[HSE06 hybrid DFT] Y4Zn3Al (Pmmm), neutral C interstitial, 32-atom cell: average DOS within approximately ±0.4 eV of the Fermi level = 0.580 states/eV per atom
[DFT (PBEsol)] ScGeO (100) surface (P4/nmm), 5.5 Å film: WF = 3.30 eV
[mBEEF] TaCo4Al5 (110) surface (P4/mmm), 4.0 Å film: WF = 4.67 eV
[r2SCAN meta-GGA] Hf6CN5 (C2/m) (remark: doubtful: it includes the strain energy of another functional's geometry): E_f = -1.89 eV per atom
[HSE06 hybrid DFT] MnIr2Ga4 (C2/m): average DOS within approximately ±0.4 eV of the Fermi level = 0.226 states/eV per atom, spin polarization around the Fermi energy = -24.50 %, max. atomic spin moment ms = 4.072 Bohr magnetons
[GW (G0W0 from PBEsol)] germanium(IV) selenide (I-42d), neutral vacancy on the Ge sublattice, 30-atom cell: calculated width of the largest electronic gap close to EF = 2.550 eV, calculated E_LUMO − E_HOMO = 2.550 eV [experiment: undoped GeSe2 (amorphous): optical gap = 2.25 eV]
[r2SCAN+D3(BJ)-ATM] Sr2Zn6Ga3 (P-62m), (10-10) surface, 6.7 Å film: WF = 3.40 eV
[DFT (PBEsol)] SrBi2O6 (P-31m), Y substituting for Sr, 1 in 6: substitutional energy = -1.61 eV